DFT (r2SCAN) run on AgPdF3 [P2_1/m] finished: incompressibility = 43 GPa
DFT (r2SCAN) run on CoPt2 [I4/mmm] finished: incompressibility = 240 GPa
r2SCAN+rVV10 run on La6AsSe2S3 [C2/m] finished: incompressibility = 80 GPa
DFT (r2SCAN) run on AgRuTeO6 [P-31c] finished: incompressibility = 85 GPa
DFT (r2SCAN) run on Y3RuIn3Sn2 [P-62m] finished: incompressibility = 75 GPa
DFT (r2SCAN) run on ordered CuGa0.75Al0.25Se2 [P1] finished: incompressibility = 70 GPa
DFT (r2SCAN) run on Eu2Te4O11 [C2/c] finished: incompressibility = 53 GPa
r2SCAN+U run on YCu3Ni4O12 [Im-3] finished: incompressibility = 209 GPa
r2SCAN+U run on CrTiV2O6 [R3] finished: incompressibility = 217 GPa
DFT (r2SCAN) run on Zr3Ni4Si2 [P-62m] finished: incompressibility = 170 GPa
r2SCAN+rVV10 run on HfP2S8 [P-4n2] finished: incompressibility = 18 GPa
DFT (r2SCAN) run on PbWO3(SeO3) [P-1] finished: incompressibility = 57 GPa